Q: What does r2SCAN give for a Ga dangling bond (backed by two As and one O) with Zn in place of the Ga near the interface of Al2O3 on cation-terminated In0.5Ga0.5As(001) (0.4 Å into the In0.5Ga0.5As from interface 1, the upper cation-terminated (001) face of In0.5Ga0.5As against Al2O3) (remark: one site in one model; shallow levels aren't counted)?
A: The charge state with the lowest formation energy at every Fermi level in the In0.5Ga0.5As gap is 0.00 e.